DFT-PBE predicts that CsInP₂S₆ (space group Imm2, no. 44) (remark: doubtful: it includes the strain energy of another functional's geometry) has a ΔHf of -0.48 eV per atom.

DFT-PBEsol predicts that AuAg₉In₂ (space group Cmmm, no. 65) (+1.6% uniaxial strain along [100], other dimensions held) (remark: doubtful) has a strain energy per atom of 2.211 meV/atom.

PBE0@PBE predicts that hexagonal lanthanum oxide (space group P-3m1, no. 164) (at 3 GPa) has a calculated Eg (direct) of 6.622 eV. Experiment gives La2O3 (C-form, Ia-3) an optical gap of 5.6 eV (film, onset of strong absorption, UV absorption edge).

PET-OMat-S (machine-learned potential) gives B₄N₃P (space group P3m1, no. 156) a ΔHf of -0.65 eV per atom.

MACE-MPA-0 (machine-learned potential) gives CoPt₃Si₄ (space group I4mm, no. 107) a ΔHf of -0.54 eV per atom.

DFT-PBEsol gives Cd₃Be₃S₅Se (space group P3m1, no. 156) a conduction-band effective mass of 0.23 m₀.

DFT-PBE predicts that Bi3V3N8 (space group Pm) has a minimum first-shell coordination distance d_min of Bi of 2.215 Å and a distance from Bi to its farthest first-shell neighbor of 2.307 Å.

HSE06@PBE predicts that ZrHfSiO₆ (space group P2, no. 3) (at 1 GPa) has a calculated Eg (direct) of 6.492 eV.